DFT results

When a freestanding sheet of Janus SnSSe in P3m1 (2 layers) is calculated with r²SCAN (remark: doubtful), the ionization potential is 6.17 eV.
We ran GGA-PBEsol on Ga₃PSb₂(010) in Imm2 (12.7 Å film) and found that its ionization potential is 4.57 eV.